Simulation summary

At the HSEsol level, ZnAuPd in Cm shows a D(E) averaged from about 0.2 eV below to about 0.2 eV above EF of 0.183 states/eV per atom.
At the HSE06 level, Ta₄GeSi in I422 shows a D(E) averaged from about 0.2 eV below to about 0.2 eV above EF of 0.409 states/eV per atom.
At the PBEsol level, Pt₄VMnHf₂ in Cmmm (on the lattice of Mo2MnVPt4) shows a D(E) averaged from about 0.2 eV below to about 0.2 eV above EF of 0.745 states/eV per atom, a spin polarisation of the electronic states near the Fermi level of -13.56 % and a largest on-site spin moment of 2.768 μB.
According to r2SCAN, Cr₄NbHf in F-43m (+3% biaxial strain in the (110) plane, other dimensions held) has a D(E) averaged from about 0.2 eV below to about 0.2 eV above EF of 0.591 states/eV per atom, an elastic strain energy of 37.26 meV per atom and an average of the two in-plane principal stresses (tension taken as positive) of 13.06 GPa.
At the r2SCAN level, PbSrP in P4/nmm (at 4.5 GPa) shows a D(E) averaged from about 0.2 eV below to about 0.2 eV above EF of 0.238 states/eV per atom.
At the SG4 level, Cu3Au-type Pt₃Hf (-2.25% biaxial strain in the (001) plane, other dimensions held) shows a D(E) averaged from about 0.2 eV below to about 0.2 eV above EF of 0.060 states/eV per atom, an elastic strain energy of 32.11 meV per atom and an average of the two in-plane principal stresses (tension taken as positive) of -15.32 GPa.
According to PBEsol, ZrC₂ in P6/mmm (on the lattice of ZrB2) has a D(E) averaged from about 0.2 eV below to about 0.2 eV above EF of 0.315 states/eV per atom and an avg. Fermi velocity vF of 8.202 10⁵ m/s.
At the rVV10 level, MgGe₂HgTe₄ in P2/m shows a D(E) averaged from about 0.2 eV below to about 0.2 eV above EF of 0.271 states/eV per atom.
According to HSE06, TiTa₂B₆ in P6/mmm has a D(E) averaged from about 0.2 eV below to about 0.2 eV above EF of 0.213 states/eV per atom.
According to PBEsol+SOC, Cu₄YMg in F-43m has a D(E) averaged from about 0.2 eV below to about 0.2 eV above EF of 0.452 states/eV per atom.
According to revTPSS, CoV in P2₁/m has a D(E) averaged from about 0.2 eV below to about 0.2 eV above EF of 0.939 states/eV per atom and an avg. Fermi velocity vF of 2.903 10⁵ m/s.
According to PBEsol, AlZn₂MgCa in I-4m2 has a D(E) averaged from about 0.2 eV below to about 0.2 eV above EF of 0.495 states/eV per atom.
According to PBEsol, Mo₄Nb₃Ta in Pmmm has a D(E) averaged from about 0.2 eV below to about 0.2 eV above EF of 0.593 states/eV per atom.
According to AM05, Ta2Ti2Ir3Rh in Fmmm (on the lattice of Ta2Mn2Ir3Rh) has a D(E) averaged from about 0.2 eV below to about 0.2 eV above EF of 0.930 states/eV per atom.
At the HSEsol level, PbHgAg₂Te₄ in I-42m shows a D(E) averaged from about 0.2 eV below to about 0.2 eV above EF of 0.070 states/eV per atom.
At the LDA level, InAlPSb in R3m (on the lattice of GaAlPSb) shows a D(E) averaged from about 0.2 eV below to about 0.2 eV above EF of 0.116 states/eV per atom.
According to HSE06, ZrC (zirconium monocarbide) in P6/mmm has a D(E) averaged from about 0.2 eV below to about 0.2 eV above EF of 0.375 states/eV per atom.
At the r2SCAN level, ThSi2-type yttrium disilicide in I4₁/amd (-3% uniaxial strain along [100]) shows a D(E) averaged from about 0.2 eV below to about 0.2 eV above EF of 0.358 states/eV per atom and a uniaxial stress (tension positive) of -2.161 GPa.
According to AM05, Li5Zn4 in P-3m1 has a D(E) averaged from about 0.2 eV below to about 0.2 eV above EF of 0.339 states/eV per atom.
According to SCAN, TaYB₄ in P6/mmm (on the lattice of YVB4) has a D(E) averaged from about 0.2 eV below to about 0.2 eV above EF of 0.138 states/eV per atom.
According to WC, CuSrO₂ in Cmcm (remark: doubtful: a missing or small moment may come from starting with too little spin, or none) has a D(E) averaged from about 0.2 eV below to about 0.2 eV above EF of 0.172 states/eV per atom.
At the HSE06 level, GaMgNiRu in F-43m shows a D(E) averaged from about 0.2 eV below to about 0.2 eV above EF of 0.293 states/eV per atom, an avg. Fermi velocity vF of 7.693 10⁵ m/s, a modulus of rigidity (Hill average) of 90.08 GPa, a VRH Young's modulus of 227.5 GPa, an elastic tensor component C11 of 255.0 GPa and an elastic tensor component C12 of 112.0 GPa.
At the rSCAN level, ZnZr₃Hf₂ in P4/mmm shows a D(E) averaged from about 0.2 eV below to about 0.2 eV above EF of 1.187 states/eV per atom.
At the MS-PBEl level, InSn₂Au₃ in P-6m2 (remark: doubtful: it relaxed to a cell whose proportions differ from the given one's by over 8%) shows a D(E) averaged from about 0.2 eV below to about 0.2 eV above EF of 0.363 states/eV per atom.
According to HSE06, Cu3Au-type Cu₃Pd (at 4.5 GPa) has a D(E) averaged from about 0.2 eV below to about 0.2 eV above EF of 0.281 states/eV per atom and an avg. Fermi velocity vF of 9.169 10⁵ m/s.
According to optB88-vdW, HfSi (hafnium monosilicide) in Cmcm has a D(E) averaged from about 0.2 eV below to about 0.2 eV above EF of 0.251 states/eV per atom.
According to r²SCAN+D3(BJ), NiNO₂F₆ in Cmmm (at 1.5 GPa) has a D(E) averaged from about 0.2 eV below to about 0.2 eV above EF of 0.554 states/eV per atom, a spin polarisation of the electronic states near the Fermi level of -96.40 % and a largest on-site spin moment of 0.352 μB.
According to r2SCAN, Cd2Zn in C2/m (on the lattice of Au2Zn) has a D(E) averaged from about 0.2 eV below to about 0.2 eV above EF of 0.282 states/eV per atom and an avg. Fermi velocity vF of 13.70 10⁵ m/s.
At the optB88-vdW level, Au₂Ta in I4/mmm (on the lattice of HfAu2) shows a D(E) averaged from about 0.2 eV below to about 0.2 eV above EF of 0.908 states/eV per atom and an avg. Fermi velocity vF of 3.387 10⁵ m/s.
According to r2SCAN, Pd₇Ti in Fm-3m (+3% biaxial strain in the (001) plane) has a D(E) averaged from about 0.2 eV below to about 0.2 eV above EF of 0.948 states/eV per atom, an elastic strain energy of 11.68 meV per atom and an average of the two in-plane principal stresses (tension taken as positive) of 4.284 GPa.
At the MS0 level, SnAg₂CuTe₄ in I-42m shows a D(E) averaged from about 0.2 eV below to about 0.2 eV above EF of 0.468 states/eV per atom.
According to LDA, NiNbGe in P4/nmm (on the lattice of ZrNiGe) has a D(E) averaged from about 0.2 eV below to about 0.2 eV above EF of 0.862 states/eV per atom.